First-principles data

crystal; theory; remark; log10 of the reverse rate constant in s⁻¹ at 300 °C, per site at unit coverages
Br-transfer step from adsorbed BBr2 to the Mo(110) surface, BBr2* → BBr* + Br*; harmonic transition-state theory on optB88-vdW//rev-vdW-DF2; "the same calculation in rev-vdW-DF2 missed its lab check on barriers; no saddle, as the path falls straight to the products; a reactant or product has no intact minimum"; 2.9